Computed values

DFT-HSE06 run on Sn_Ga with added F near the a-HfO2/a-InGaZnO4 interface, 1.1 Å into the a-InGaZnO4 from interface 1 (remark: one site in one model; a lower state of another sort isn't counted; the passivant doesn't stay bonded at the defect; includes a wider rearrangement of the stack; not checked against measurements) finished: energy required to remove the F atom to a free atom, with the Fermi level at the VBM of amorphous InGaZnO4 = 4.32 eV, dissociation energy for release of a free F atom, EF at midgap of a-InGaZnO4 = 3.01 eV
r2SCAN+rVV10 run on clean (111) surface of bixbyite Y2O3, ligand transfer O* + SO2Cl2 → O-SO2Cl* + Cl*, which hands Cl to a top Y atom (originally bonded to 5 O), 1.94 nm^2 surface supercell (remark: not checked against measurements; a barrierless path may exist; a higher saddle may lie on the way; the saddle covers only a later part of the step; the saddle covers only part of the step) finished: reverse barrier = 1.56 eV
RPBE//rev-vdW-DF2 run on the reaction Ni(CH2CHCH2)2* → Ni(CH2CHCH2)(CH2CCH2)* + H* on Si-terminated NiSi2(111) precovered with 5.2 CH3 per nm², 1.15 nm² cell (remark: the surface itself rearranges; the reactant is unbound in this method, so this means little) finished: intrinsic activation energy of the surface step, from the adsorbed reactant = 1.79 eV
RPBE//rev-vdW-DF2 run on IrCp(CO)2 adsorbed on Ir(111) precovered with 5.6 NH per nm², 1.61 nm² cell (remark: the same calculation in rev-vdW-DF2 missed its lab check on clean surfaces; the layer rearranges into a lower form than its reference; the layer has a lower arrangement that the search missed; the search may have missed a lower arrangement of the layer) finished: adsorption energy, with more negative values meaning stronger binding = -0.34 eV
PBEsol on r2SCAN geometries run on substitutional beryllium on an titanium site in a-TiN, averaged over the different sites (remark: not checked against measurements; a learned potential made the glass; only 1 site gave a value; sites were chosen for an easy hop of the host's atom) finished: Em into a neighbouring V_Ti = 0.28 eV, difference in vacancy-mediated diffusion activation energy from Ti self-diffusion, taken as barrier difference less vacancy binding energy = -0.88 eV
r2SCAN on HSE06 geometries run on 4H-silicon carbide, Mg_Si-Be_Si complex, 4H polytype, charge -1, spin 1/2, on the hexagonal site of Si and the hexagonal site of Si, about C1 symmetry, nucleus: C with 3 Si at 1.83 to 1.85 Å and 1 Mg at 2.12 Å, 3.38 Å from the atom with the most spin (remark: may be spin-contaminated) finished: local spin population from Voronoi analysis = 0.132 electrons
DFT-r2SCAN run on N_O point defect close to the interface of amorphous SiO2 on amorphous InGaZnO4, z = 6.5 Å into a-InGaZnO4 (z = 0 at interface 1), bonding neighbors: 1 Ga, 1 In, 1 Zn (remark: one site in one model; includes a wider rearrangement of the stack; its depth differs with its charge; the same calculation in HSE06 missed its lab check) finished: effective correlation energy U for defect charge q = +1 = -0.44 eV, effective correlation energy U for defect charge q = 0 = -0.11 eV
DFT-r2SCAN run on rhombohedral barium titanate (space group R3m), Ga_Ti finished: off-center displacement of Ga (charge state +1) = 0.31 Å
r2SCAN+rVV10 run on In3AlAs4 (space group P-43m), Br on As's site, an ordered alloy finished: bromine Bader net charge at a total defect charge of +2 = -0.70 e
r2SCAN with HSE06 band edges run on normal spinel magnesium aluminate, Ru_Al finished: E_ZPL (electron capture, initial charge +1) = 4.17 eV, Franck-Condon shift dFC for capture of an electron by a center of charge +1 = 0.95 eV, mean phonon energy Eph for capture of an electron by the +1 charge state = 86 meV, lower-bound Huang-Rhys factor for capture of an electron by the defect with charge +1 = 10.9, classical nonradiative multiphonon (NMP) barrier for electron capture in charge state +1 = 2.75 eV, FWHM at 300 K of the luminescence from electron capture by a centre of charge +1 = 0.70 eV
PBEsol on r2SCAN geometries run on interstitial Zn in amorphous Ta2N, largest interstitial voids as initial sites, relaxed, arithmetic mean over sites (remark: not checked against measurements; a learned potential made the glass; the glass settled further at some sites) finished: solution energy relative to bulk Zn = 0.03 eV
TASK run on oxygen-vacancy–nitrogen complex near the interface of a-Al2O3-capped β-Ga2O3(-201), 0.7 Å into the a-Al2O3 from interface 2 (remark: one site in one model; shallow levels aren't counted; includes a wider rearrangement of the stack; a more oxidized form may be more stable) finished: most stable charge state q with Fermi level at the valence-band maximum of β-Ga2O3 = 5 e, stable charge state at EF = CBM of β-Ga2O3 = -1 e